## H8 Mg2 Mn1 Sr1 (#164)
r2SCAN meta-GGA results
electron effective mass m_n* (density of states): 3.4 m_e
effective density of states for electrons at T = 300 K: 1.6e+20 per cm³
energy distance to the next-lowest conduction band with the same spin orientation: 2.25 eV
hole effective mass m_p*: 4.1 m_e
effective hole mass for density of states calculations: 9.1 m_e
valence band effective density of states N_v at 300 K: 6.8e+20 per cm³

## La2 Mg1 Pt4 Zn3 (#115)
r2SCAN meta-GGA results
free-carrier plasma frequency: 4.34 eV
square root of the mean-square Fermi velocity: 5.84 ×10⁵ m/s
product of resistivity and mean free path: 15.7 ×10⁻¹⁶ Ω m²
lowest plasma frequency ω_p: 4.26 eV
ω_p,max: 4.38 eV
ρλ along the most favorable axis: 15.2 ×10⁻¹⁶ Ω m²

## Ag1 Mg1 Sn1 Zr1 (#47)
r2SCAN meta-GGA results
D(E_F) with spin-orbit interaction: 0.37 per eV per atom

## PtCu2 (C2/m)
r2SCAN meta-GGA results
average interband dielectric loss factor ε″ over the 800–2500 nm band: 31

## calcium carbonate (#2)
r2SCAN meta-GGA results
elastic constant C11: 92.6 GPa
elastic constant C12: 72.2 GPa
elastic constant C13: 55.6 GPa
elastic constant C22: 173 GPa
elastic constant C23: 12.6 GPa
elastic constant C33: 112 GPa

## Al2 Cu4 Fe1 Zn1 (#123)
r²SCAN + SOC results
magnetic anisotropy constant K: -0.55 MJ/m³
MAE: -0.35 meV per magnetic atom
magnetic polarization J (spin only): 0.32 T

## Ag4 Ca1 P2 (#166)
r2SCAN meta-GGA results
⟨q_Bader⟩(Ca): 1.46 e
⟨q_Bader⟩(Ag): 0.09 e
⟨q_Bader⟩(P): -0.90 e

## Ga3 Ir1 Ti2 (#194)
r2SCAN meta-GGA results
magnetic moment per atom: 0.00 μB per atom